Compound	Symmetry	System	Method	Workfunction [eV]
SrCa2Ir	Cmcm	(001) surface, 18.4 Å film	DFT (LDA)	2.9
AgCu3In	P-1	(001) surface, 18.2 Å film	DFT (LDA)	4.6
tetragonal V4MoMn5	P4/mmm	(101) surface, 11.2 Å thin film	DFT-HSE06	3.8
tetragonal Y2Sb	P4/nmm	(001) surface, 8.4 Å thin film	DFT-HSE06	2.4
orthorhombic In5Al	Cmmm	(010) surface, 13.2 Å thin film	HSEsol	4.3
hexagonal ScAuIn	P-6m2	(11-20) surface, 7.0 Å thin film	DFT-PBEsol	4.2
tetragonal ThAsS	P4/nmm	(101) surface, 3.6 Å thin film	DFT-r2SCAN	3.7
Y2Pt6Al	-	(001) film, about 12 Å thick (on the ordered crystal's own axes), with Au for the outermost Pt	AM05	4.2